Crystal & Theory & Transition-state W–O bond length for the bond being broken [Å] & Rigid-slab imaginary frequency at the first-order saddle point, given as a positive number [cm-1] & Bader charge on the adsorbate in the transition state (net) [e] & ZPE correction to Ea,fwd [eV] \\
\hline
elementary step W(CO)4* + * → W(CO)3* + CO* on W(110) & rev-vdW-DF2 & 2.41 & 32 & -2.00 & 0.00 \\